First-principles data

* Li2BeSi [R-3m]: PBEsol electrical resistivity at 300 K 25.6 uOhm cm
* Ta2Sr2O7 [Cmc21]: r2SCAN optical permittivity ε_opt 4.12, lowest Γ-point optical vibrational wavenumber 22 1/cm, highest zone-centre phonon wavenumber with the longitudinal-optical (LO) correction 879 1/cm, mean polar phonon frequency 32 1/cm
* Ta4Pb5O15 [C2]: HSE06 E_f -2.20 eV per atom
* RaSiO3 [Cmc21]: r2SCAN calculated density 5.90 g/cm³, formation energy with respect to competing phases -7 meV/atom, E_coh per atom 6.10 eV per atom
* wolframite-type TaScO4: HSE06 calculated minimum direct energy gap 5.84 eV
* Sc3InO [Pm-3m]: PBEsol with the coupling to phonons Sommerfeld constant γ 9.55 mJ/(mol K²)
* GeSi3 [I-42d], temperature: 300: Boltzmann equation in PBEsol mean phonon contribution to the thermal conductivity κ_ph (300 K, PBEsol) 57.9 W m-1 K-1 [measured: Si0.75Ge0.25 (alloy, amorphous): thermal conductivity = 0.76 W/(m K) (film, differential 3-omega)]
* Be3Cu2Zr [P6/mmm]: r2SCAN, harmonic r2SCAN frequency of the lowest optical mode at Γ (negative values denote imaginary frequencies) 176 1/cm, highest zone-centre mode frequency from r²SCAN, neglecting LO–TO splitting 584 1/cm, lowest cell-doubling phonon frequency (r2SCAN, negative if imaginary) 85 1/cm, most negative vibrational frequency with the r2SCAN meta-GGA (0 if all frequencies are real) 0 1/cm, r²SCAN maximum phonon frequency ω_max 622 1/cm, average phonon frequency ⟨ω⟩ calculated with r2SCAN 311 1/cm
* Ca2Pd [I4/mmm], wavelength: 633, thickness: 10: PBEsol b* 15, chroma C* 15, total solar absorptance of a smooth, flat surface 31 %, luminous transmittance T_lum at a film thickness of 10 nm 57 %, bandwidth of hyperbolic dispersion 0.00 eV
* SrIn3 [Pm-3m], wavelength: 532, thickness: 10: PBEsol minimum plasma energy over polarizations 6.70 eV, reflectance (532 nm) 84 %, LSPR quality factor −ε′/ε″ (λ = 532 nm) 2.32, lightness L* 93, a* -2, b* 4
* CeKIO6 [P312]: the Bethe-Salpeter equation (on r2SCAN's bands) Bethe-Salpeter binding energy E_b of the first singlet exciton 1.728 eV, energy of the first bright exciton relative to the lowest singlet exciton 293 meV, total oscillator strength of the first bright excitonic transition 0.29 per nm³, oscillator strength f of the lowest-energy bright exciton, maximized over light polarization 0.4 per nm³, singlet–triplet exchange splitting of the lowest exciton 239.0 meV
* LiMgGa [P-3m1]: r2SCAN, for the best-conducting or the mean polarisation lowest plasmon energy (best-conducting or mean polarization) 12.42 eV
* Ga2HgTe2Br4 [P2/m]: r2SCAN+rVV10 E_f -0.63 eV per atom
* vacancy-ordered double perovskite HfCs2Cl6: r2SCAN+rVV10 frequency of the lowest-lying optical mode 55 1/cm, highest zone-centre phonon wavenumber with the longitudinal-optical (LO) correction 330 1/cm
* Rb2CN2 [C2/m]: r2SCAN+rVV10 total magnetic moment per atom 0.00 μB per atom
* VMoO6H [P1]: HSE06 calculated minimum direct energy gap 2.90 eV
* Al2Te5 [C2/m]: r2SCAN+rVV10 static dielectric constant ε_0 24.1
* SrHgS4C4N4 [I222], start: r²SCAN: G0W0 from r2SCAN minimum over k of E_c(k) − E_v(k) in r2SCAN-based G0W0 4.33 eV, lowest direct bandgap relative to the fundamental bandgap (one-shot GW from r2SCAN) 0.12 eV
* TaAlCa2O6 [R-3]: r2SCAN, harmonic r2SCAN frequency of the lowest optical mode at Γ (negative values denote imaginary frequencies) -6 1/cm, highest zone-centre mode frequency from r²SCAN, neglecting LO–TO splitting 869 1/cm, lowest cell-doubling phonon frequency (r2SCAN, negative if imaginary) 72 1/cm, r²SCAN maximum phonon frequency ω_max 869 1/cm
* Sc2Cl3 [C2/m]: r2SCAN+rVV10 frequency of the lowest-lying optical mode 99 1/cm, highest zone-centre phonon wavenumber with the longitudinal-optical (LO) correction 332 1/cm
* Cu2NaS2 [P42/m]: r2SCAN+rVV10 total magnetic moment per atom 0.00 μB per atom
* PdK2P2 [Cmcm]: r2SCAN electronic part of the relative permittivity at the r²SCAN level 6.85
* PdCsBr3 [Immm]: r2SCAN+rVV10 total magnetic moment per atom 0.00 μB per atom
* beta-Pb3(PO4)2 [R-3m]: r2SCAN+rVV10 lowest Γ-point optical vibrational wavenumber -20 1/cm, highest zone-centre phonon wavenumber with the longitudinal-optical (LO) correction 1103 1/cm